* ZrRuC (P-62m, No. 189): MS0 density of states within about 0.2 eV of the Fermi level 0.516 states/eV per atom